First-principles data

According to r²SCAN with semicore states, an In atom (bonded to 5 O at 2.06 to 2.43 Å) in amorphous InGaZnO4 of low density (5.53 g/cm³) (defect-free, quenched sample 6) (remark: such values missed their lab check, which had only other elements; a learned potential made the glass) has a quadrupole coupling C_Q of ¹¹⁵In of -277 MHz.

At the BEEF-vdW on rescaled rev-vdW-DF2 geometries level, the (0001) face of titanium with one magnesium atom incorporated substitutionally in its first atomic layer (remark: the same calculation in rev-vdW-DF2 missed its lab check on pure metals; magnetic, but relaxed without spin; run without spin, though it may be magnetic; reference state: magnetic, but relaxed without spin) shows a segregation energy (from the like site 4.5 Å deep, negative if this site is favored) of -0.84 eV.

According to ωB97M-V/SMD//B3LYP-D4, the second transition state in the aqueous cleavage of the Si-Si bond of Si(SiH3)(OH)2-SiH3 (a cluster model of silicon) by F⁻ (3 further explicit waters, etchant at 1 mol/L, associative path; at this point: Si-Si breaks) has a Si-Si Wiberg bond order (bond to the leaving group) of 0.25, an intrinsic atomic orbital charge on the central Si of 1.49 e and an intrinsic atomic orbital charge on the leaving Si of -0.24 e.

According to r²SCAN, an Al–C defect pair (Al_Si–C_N) in β-silicon nitride (charge 0, on the N site with 3 Si at 1.73 Å) (remark: such values missed their lab check) has an initial-state N 1s binding-energy shift from the perfect crystal (one atom 2.9 Å from the defect's centre) of -0.05 eV, an initial-state N 1s binding-energy shift from the perfect crystal (one atom 3.1 Å from the defect's centre) of -0.12 eV, an initial-state Si 2p binding-energy shift from the perfect crystal (one atom 3.4 Å from the defect's centre) of -0.28 eV, an initial-state Si 2p binding-energy shift from the perfect crystal (mean over 2 atoms 3.5 Å from the defect's centre) of 0.47 eV, an initial-state N 1s binding-energy shift from the perfect crystal (one atom 3.5 Å from the defect's centre) of -0.12 eV and an initial-state Si 2p binding-energy shift from the perfect crystal (mean over 2 atoms 3.6 Å from the defect's centre) of -0.40 eV.

According to r²SCAN, Mg on Al's site in Al7BN8 (space group Cm) (an ordered alloy, on the 4b site with 4 N neighbours at a mean 1.90 Å) has a unpaired electrons (charge +2) of 1 and a local moment on the Mg atom (charge +2, in its PAW sphere) of 0.01 μB.

At the HSE level, Si in place of Mo in the Mo(110)/Al2O3 (amorphous)/Mo(110) heterostructure with a surplus of 6.2 O per nm² (in the electrode's outer plane at interface 1, at a site bonded to 6 Mo + 3 O, 8.9×10¹³ per cm²) (remark: one site in one model) shows a Bader charge of the Si atom of -0.28 e.

At the rev-vdW-DF2 level, CH3NHCH2(ads) → CH3NHCH(ads) + H(ads) on the Ir(111) surface (remark: this method missed its lab check) shows an activation barrier from the adsorbed reactant of 0.46 eV.

At the r²SCAN+rVV10 level, the reaction Si-C + H2O → Si-OH + H-C of one molecule with one Si-C bond in a-SiCN:H with 39 at.% H (modeled as Si36N22C28H54) (at one 1.91 Å bond picked for a low transition state, with the attacked Si bonded to 1 N and 3 C, and the leaving C to 4 Si at angles of 99°, 102° and 108° to the bond) (remark: the glass is a bond-switching model; the highest of 3 saddles) shows a theoretical gap of the cell at Γ (at the transition state) of 3.64 eV.

At the HSE level, near-interfacial V_O in an amorphous ZrO2/Al2O3 bilayer, both layers amorphous (1.8 Å into the amorphous ZrO2 from interface 1, at a site bonded to 4 Zr) (remark: one site in one model; shallow levels aren't counted; a lower structure may be missing) shows a stable charge with the Fermi level at the VBM of amorphous ZrO2 of 2 e and a stable charge with the Fermi level at the CBM of amorphous ZrO2 of 0.00 e.

At the PBEsol on HSE06 geometries level, Hf on Al's site in alpha-Al2O3 (space group R-3c) (charge 0, spin 1/2, about C3 symmetry, nucleus: O with 3 Al at 1.84 to 2.00 Å and 1 Hf at 2.17 Å, 2.17 Å from the atom with the most spin, mean of 3 alike) shows an isotropic ¹⁷O hyperfine coupling a of -23.5 MHz, an axial ¹⁷O hyperfine coupling b (A∥ = a + 2b) of -2.17 MHz, a quadrupole coupling eQVzz/h of ¹⁷O of 2.36 MHz and a net spin on the atom (in its Voronoi cell) of 0.028 electrons.

At the scalar-relativistic Hartree-Fock level, an isolated Li⁰–S⁰ atom pair (lowest electronic state found, classical scattering by the repulsive part of the potential, by centre-of-mass energy) (remark: not checked against measurements) shows a momentum-transfer cross section (at 100 eV) of 1.42 Å², a momentum-transfer cross section (at 300 eV) of 0.678 Å², a momentum-transfer cross section (at 1000 eV) of 0.249 Å² and a momentum-transfer cross section (at 3000 eV) of 0.0763 Å².

At the HSE06-D3(BJ)//r²SCAN+rVV10 level, the reaction Hf* + TMEDA(g) → Hf(TMEDA)* (TMEDA = tetramethylethylenediamine) at a top Hf atom (originally bonded to 6 F) on amorphous HfF4 (1.39 nm² cell) (remark: not checked against measurements; one site of one small amorphous model) shows a reaction energy of the ligand's uptake of -2.13 eV.